{"formula": "Ba3SrGe2O8", "sg": "Amm2, #38", "case": "under +4.5% shear between [100] and [010]", "xc": "PET-OMat-S (machine-learned potential)", "strain-induced change in total energy [meV/atom]": 4.499, "τ_shear [GPa]": 2.166}
{"formula": "ZrRuCo4", "sg": "F-43m, #216", "case": "ε_biax = -2% in the (001) plane", "xc": "PBEsol", "remark": "doubtful", "strain-induced change in total energy [meV/atom]": 10.86}
{"formula": "stillwellite-type lead borophosphate", "case": "under biaxial strain of +2.4% in the (10-10) plane, other dimensions fixed", "xc": "PET-OMat-S (machine-learned potential)", "strain-induced change in total energy [meV/atom]": 8.216, "mean biaxial stress (tension positive) [GPa]": 3.291}
{"formula": "Si2CP4", "sg": "Aea2, #41", "case": "under +5.4% shear between [010] and [100]", "xc": "r2SCAN", "strain-induced change in total energy [meV/atom]": 1.195, "τ_shear [GPa]": 0.344}
{"formula": "Cu2CdO4", "sg": "I4_1/a, #88", "case": "ε_biax = -1.5% in the (001) plane", "xc": "PBEsol", "strain-induced change in total energy [meV/atom]": 4.013, "mean biaxial stress (tension positive) [GPa]": -3.451}
{"formula": "CuAu-ordered GaP0.5As0.5", "sg": "P-4m2, #115", "case": "ε_biax = -2% in the (001) plane", "xc": "GFN1-xTB (tight binding)", "strain-induced change in total energy [meV/atom]": 5.914, "mean biaxial stress (tension positive) [GPa]": -2.103}
{"formula": "CoPtNi2Si4", "sg": "I4mm, #107", "case": "under biaxial strain of +2.4% in the (001) plane, other dimensions fixed", "xc": "MACE-MPA-0 (machine-learned potential)", "strain-induced change in total energy [meV/atom]": 15.23, "mean biaxial stress (tension positive) [GPa]": 7.620}
{"formula": "C4H5N3O5", "sg": "P-1, #2", "case": "ε_biax = +1.5% in the (001) plane", "xc": "r2SCAN+D3(BJ)", "strain-induced change in total energy [meV/atom]": 0.480, "mean biaxial stress (tension positive) [GPa]": 0.548}
{"formula": "OsReO6", "case": "atomically thin sheet, strained +3.2% along both in-plane axes", "xc": "PBEsol", "remark": "doubtful: two programs disagree under PBEsol", "strain-induced change in total energy [meV/atom]": 36.07}
{"formula": "Ag5SbS4", "sg": "C2/m, #12", "case": "+2% [100] uniaxial strain", "xc": "r2SCAN", "strain-induced change in total energy [meV/atom]": 1.628, "uniaxial stress (tension positive) [GPa]": 1.308}
{"formula": "Cs6TeSO8F2", "sg": "F-43m, #216", "case": "ε_biax = +1.5% in the (111) plane", "xc": "r2SCAN", "strain-induced change in total energy [meV/atom]": 1.116, "mean biaxial stress (tension positive) [GPa]": 0.609}
{"formula": "Cr6IrRh", "sg": "Pm-3, #200", "case": "ε_biax = +1% in the (001) plane", "xc": "PET-OMat-S (machine-learned potential)", "strain-induced change in total energy [meV/atom]": 3.237, "mean biaxial stress (tension positive) [GPa]": 4.073}
{"formula": "zircon-type hafnium orthosilicate", "case": "-0.5% [001] uniaxial strain", "xc": "PBEsol", "strain-induced change in total energy [meV/atom]": 0.368, "uniaxial stress (tension positive) [GPa]": -2.031}
{"formula": "In3GaTe3Se", "sg": "Cm, #8", "case": "-0.75% [010] uniaxial strain", "xc": "PET-OMAD-S (machine-learned potential)", "strain-induced change in total energy [meV/atom]": 0.244, "uniaxial stress (tension positive) [GPa]": -0.375}
{"formula": "Pb3CdSSe3", "sg": "P4mm, #99", "case": "ε_biax = -0.5% in the (001) plane", "xc": "r2SCAN", "strain-induced change in total energy [meV/atom]": 0.703, "mean biaxial stress (tension positive) [GPa]": -0.719}
{"formula": "chalcopyrite copper gallium ditelluride", "case": "-0.5% [110] uniaxial strain", "xc": "PET-OMat-S (machine-learned potential)", "strain-induced change in total energy [meV/atom]": 0.126, "uniaxial stress (tension positive) [GPa]": -0.315}
{"formula": "thallium(I) nitrite (TlNO2)", "sg": "P3_121, #152", "case": "ε_biax = -1.2% in the (0001) plane", "xc": "MACE-MPA-0 (machine-learned potential)", "strain-induced change in total energy [meV/atom]": 0.510, "mean biaxial stress (tension positive) [GPa]": -0.394}
{"formula": "Sb2Ga2SSe5", "sg": "Cm, #8", "case": "-1.5% [001] uniaxial strain", "xc": "rev-vdW-DF2", "strain-induced change in total energy [meV/atom]": 0.997, "uniaxial stress (tension positive) [GPa]": -0.762}
{"formula": "Sb2Se2Te", "sg": "R-3m, #166", "case": "-1% [0001] uniaxial strain", "xc": "r2SCAN+D4", "strain-induced change in total energy [meV/atom]": 0.302, "uniaxial stress (tension positive) [GPa]": -0.290}
{"formula": "YMn2Co2", "sg": "I4/mmm, #139", "case": "ε_biax = -1% in the (110) plane", "xc": "MACE-MPA-0 (machine-learned potential)", "strain-induced change in total energy [meV/atom]": 1.629, "mean biaxial stress (tension positive) [GPa]": -1.669}
{"formula": "ordered Hg0.4Zn0.6Te", "sg": "I-4m2, #119", "case": "ε_biax = +1.5% in the (001) plane", "xc": "r2SCAN", "strain-induced change in total energy [meV/atom]": 2.222, "mean biaxial stress (tension positive) [GPa]": 0.756}
{"formula": "Li2MgSiS4", "sg": "I-4, #82", "case": "ε_biax = -2% in the (001) plane", "xc": "PET-MAD-S 1.6 (machine-learned potential)", "strain-induced change in total energy [meV/atom]": 2.207, "mean biaxial stress (tension positive) [GPa]": -0.887}
{"formula": "L10 AuCu", "sg": "P4/mmm", "case": "-4.5% biaxial strain in the (100) plane", "xc": "r2SCAN", "remark": "doubtful", "strain-induced change in total energy [meV/atom]": 13.45}
{"formula": "AgNi2IO6", "sg": "R3, #146", "case": "ε_biax = +2% in the (0001) plane", "xc": "PET-OMat-S (machine-learned potential)", "remark": "not the ground state", "strain-induced change in total energy [meV/atom]": 6.948, "mean biaxial stress (tension positive) [GPa]": 4.565}